Within DD-RSH-CAM, interstitial Mo (Mo_i) in hafnon (HfSiO4) is found to have a shortest Mo–O separation, defect charge +4 of 1.81 Å. Mo incorporated on the Si sublattice (Mo_Si) in zircon-type ZrSiO4 was studied in DFT-HSE06, where its shortest Mo–O separation, defect charge +2 equals 1.73 Å, its off-center distance of the Mo dopant, charge state +2 equals 0.00 Å, its shortest Mo–O separation, defect charge +1 equals 1.78 Å, its off-center distance of the Mo dopant, charge state +1 equals 0.00 Å, its shortest Mo–O separation, defect charge 0 equals 1.84 Å and its off-center distance of the Mo dopant, charge state 0 equals 0.00 Å.